Computed values

C17H10BrNO3 in P-1 / r2SCAN+rVV10 shifted to the HSE06 gap / optical absorption edge at 1 μm⁻¹ (direct transitions only) 3.15 eV / calculated absorption onset energy minus bandgap 0.07 eV / optical absorption edge at 10 μm⁻¹ (direct transitions only) 3.18 eV / 589 nm absorption coefficient due to k-conserving transitions 0.00 per μm / ideal solar conversion efficiency of a 0.5 micron thick PV cell without phonon-assisted absorption 3.0 %
monoclinic BaCO3 / r2SCAN shifted to the HSE06 gap / optical absorption edge at 1 μm⁻¹ (direct transitions only) 7.22 eV / calculated absorption onset energy minus bandgap 0.95 eV / optical absorption edge at 10 μm⁻¹ (direct transitions only) 7.87 eV / 589 nm absorption coefficient due to k-conserving transitions 0.00 per μm / ideal solar conversion efficiency of a 0.5 micron thick PV cell without phonon-assisted absorption 0.0 %
RbLiPbO2 in C2/m / r2SCAN+rVV10 shifted to the HSE06 gap / optical absorption edge at 1 μm⁻¹ (direct transitions only) 3.60 eV / calculated absorption onset energy minus bandgap 0.25 eV / optical absorption edge at 10 μm⁻¹ (direct transitions only) 3.93 eV / 589 nm absorption coefficient due to k-conserving transitions 0.00 per μm / ideal solar conversion efficiency of a 0.5 micron thick PV cell without phonon-assisted absorption 0.8 %
Li3YBr6 in C2/c / r2SCAN+rVV10 shifted to the HSE06 gap / optical absorption edge at 1 μm⁻¹ (direct transitions only) 5.53 eV / calculated absorption onset energy minus bandgap 0.24 eV / optical absorption edge at 10 μm⁻¹ (direct transitions only) 5.74 eV / 589 nm absorption coefficient due to k-conserving transitions 0.00 per μm / ideal solar conversion efficiency of a 0.5 micron thick PV cell without phonon-assisted absorption 0.0 %
FrPbBiCl6 in P312 / r2SCAN+rVV10 shifted to the HSE06 gap / optical absorption edge at 1 μm⁻¹ (direct transitions only) 4.73 eV / calculated absorption onset energy minus bandgap 0.27 eV / optical absorption edge at 10 μm⁻¹ (direct transitions only) 4.96 eV / 589 nm absorption coefficient due to k-conserving transitions 0.00 per μm / ideal solar conversion efficiency of a 0.5 micron thick PV cell without phonon-assisted absorption 0.0 %
CdBe2F6 in C2/c / r2SCAN shifted to the HSE06 gap / optical absorption edge at 1 μm⁻¹ (direct transitions only) 7.71 eV / calculated absorption onset energy minus bandgap 0.37 eV / optical absorption edge at 10 μm⁻¹ (direct transitions only) 8.49 eV / 589 nm absorption coefficient due to k-conserving transitions 0.00 per μm / ideal solar conversion efficiency of a 0.5 micron thick PV cell without phonon-assisted absorption 0.0 %
C6H4N6 in P2_1/c / r2SCAN+rVV10 shifted to the HSE06 gap / optical absorption edge at 1 μm⁻¹ (direct transitions only) 4.02 eV / calculated absorption onset energy minus bandgap 0.09 eV / optical absorption edge at 10 μm⁻¹ (direct transitions only) 4.28 eV / 589 nm absorption coefficient due to k-conserving transitions 0.00 per μm / ideal solar conversion efficiency of a 0.5 micron thick PV cell without phonon-assisted absorption 0.0 %
FeCm2SbO7 in Imma / r2SCAN+U shifted to the HSE06 gap / optical absorption edge at 1 μm⁻¹ (direct transitions only) 3.54 eV / calculated absorption onset energy minus bandgap 0.36 eV / optical absorption edge at 10 μm⁻¹ (direct transitions only) 4.20 eV / 589 nm absorption coefficient due to k-conserving transitions 0.00 per μm / ideal solar conversion efficiency of a 0.5 micron thick PV cell without phonon-assisted absorption 1.0 %
KCaInCl4 in I4mm / r2SCAN+rVV10 shifted to the HSE06 gap / optical absorption edge at 1 μm⁻¹ (direct transitions only) 4.38 eV / calculated absorption onset energy minus bandgap 0.00 eV / optical absorption edge at 10 μm⁻¹ (direct transitions only) 4.45 eV / 589 nm absorption coefficient due to k-conserving transitions 0.00 per μm / ideal solar conversion efficiency of a 0.5 micron thick PV cell without phonon-assisted absorption 0.0 %
C12H32N2O9 in C2 / r2SCAN+rVV10 shifted to the HSE06 gap / optical absorption edge at 1 μm⁻¹ (direct transitions only) 6.96 eV / calculated absorption onset energy minus bandgap 0.18 eV / optical absorption edge at 10 μm⁻¹ (direct transitions only) 7.93 eV / 589 nm absorption coefficient due to k-conserving transitions 0.00 per μm / ideal solar conversion efficiency of a 0.5 micron thick PV cell without phonon-assisted absorption 0.0 %
RbNaTeBr6 in P312 / r2SCAN+rVV10 shifted to the HSE06 gap / optical absorption edge at 1 μm⁻¹ (direct transitions only) 3.27 eV / calculated absorption onset energy minus bandgap 0.01 eV / optical absorption edge at 10 μm⁻¹ (direct transitions only) 3.34 eV / 589 nm absorption coefficient due to k-conserving transitions 0.00 per μm / ideal solar conversion efficiency of a 0.5 micron thick PV cell without phonon-assisted absorption 2.4 %
CsRbGeO3 in C2/m / r2SCAN shifted to the HSE06 gap / optical absorption edge at 1 μm⁻¹ (direct transitions only) 5.46 eV / calculated absorption onset energy minus bandgap 0.36 eV / optical absorption edge at 10 μm⁻¹ (direct transitions only) 6.21 eV / 589 nm absorption coefficient due to k-conserving transitions 0.00 per μm / ideal solar conversion efficiency of a 0.5 micron thick PV cell without phonon-assisted absorption 0.0 %